Computed values

r2SCAN+U predicts that the sodium nickel oxide Na2Ni3O5 (P-1, No. 2) has a modulus of elasticity in shear of 71 GPa and a Young's modulus (Y) of 177 GPa. r2SCAN predicts that the (101) surface of Ta3O8 (Pmma) has a surface energy of 0.75 J/m². r2SCAN+U gives the copper mercury oxide Cu2HgO4 (I41/a, No. 88) a volume of 11.1 Å³ per atom. r2SCAN predicts that PrVO4 (praseodymium vanadate) (P21/c, No. 14) has a r2SCAN-calculated ε_inf of 4.18. r2SCAN+rVV10 predicts that the palladium telluride Pd3Te8 (R-3, No. 148) has a volume of 25.2 Å³ per atom. r2SCAN+rVV10 predicts that Mg4Ca3SrSi8O24 (P2, No. 3) has an εs of 8.2. PET-MAD, by classical dynamics at 300 K gives PKU-5 (Al4B6O15) (temperature: 1600) a linear thermal expansivity at 300 K by molecular dynamics using a universal machine-learned force field of 7.9 ×10⁻⁶ K⁻¹. r2SCAN+rVV10 predicts that the (11-20) face of α-trisilicon tetranitride (P31c, No. 159) (remark: may be polar) has a surface energy of 2.90 J/m². In experiments on Si3N4 (phase not stated), the mean surface energy is 1.8 J/m² (clean powder). r2SCAN gives the Sc-Mg-Ag compound Sc3MgAg4 (I4/mmm, No. 139) (nonmagnetic calculation) a volume of 19.4 Å³ per atom. r2SCAN predicts that Sc3HfN4 (Cmmm) has a bulk modulus of 230 GPa. HSE06 predicts that Te2O5 (tellurium pentoxide) (P21, No. 4) has a theoretical lowest direct bandgap of 3.37 eV and a theoretical band gap including spin-orbit coupling of 3.16 eV. r2SCAN gives chalcopyrite magnesium silicon arsenide (I-42d, No. 122) a m*_DOS,e of 0.36 m₀, a hole density-of-states effective mass of 0.41 m₀, a smallest splitting between the lowest and next conduction bands near the conduction band minimum of 0.67 eV, a lightest principal electron mass of 0.34 m₀, an effective electron mass mn* in the direction of largest mass of 0.41 m₀ and an energy separation between the CBM and the opposite-spin conduction band edge of 0.00 eV.